Simulation summary

[HSE06] diamond cubic Si (Fd-3m), interstitial Zn, charge +1, spin 1/2, about Td symmetry, nucleus: Si with 4 Si at 2.35 to 2.36 Å, 9.73 Å from the atom with the most spin, mean of 12 alike (remark: probably depends on the cell's size; the isotropic part lacks core polarization): isotropic ²⁹Si hyperfine coupling a = -2.81 MHz, axial ²⁹Si hyperfine coupling b (A∥ = a + 2b) = -0.28 MHz
[r2SCAN on HSE06 geometries] alpha-quartz SiO2 (P3221), Mg on Si's site next to N on O's site, charge +2, spin 1/2, about C1 symmetry, nucleus: Si with 4 O at 1.59 to 1.70 Å, 2.71 Å from the atom with the most spin (remark: the isotropic part lacks core polarization): isotropic ²⁹Si hyperfine coupling a = -15.9 MHz, axial ²⁹Si hyperfine coupling b (A∥ = a + 2b) = -1.76 MHz
[r2SCAN on HSE06 geometries] 4H-carborundum, complex of a silicon monovacancy and fluorine on the carbon site (V_Si–F_C), 4H polytype, charge 0, spin 1/2, on the hexagonal site of C and the quasi-cubic site of Si, about C1 symmetry, nucleus: Si with 4 C at 1.83 to 1.90 Å, 1.83 Å from the atom with the most spin, the 2nd highest in isotropic coupling's size of 3 such (remark: the isotropic part lacks core polarization): isotropic ²⁹Si hyperfine coupling a = 27.5 MHz, axial ²⁹Si hyperfine coupling b (A∥ = a + 2b) = 0.44 MHz
[HSE06] β-Si3N4 (P63/m), C on Si's site next to O on N's site, charge -2, spin 1/2, on the N site with 3 Si at a mean 1.74 Å, about C1 symmetry, nucleus: Si with 1 O at 1.64 Å, 3 N at 1.75 to 2.08 Å and 1 C at 1.95 Å, 1.95 Å from the atom with the most spin (remark: the isotropic part lacks core polarization): isotropic ²⁹Si hyperfine coupling a = 36.7 MHz, axial ²⁹Si hyperfine coupling b (A∥ = a + 2b) = 1.63 MHz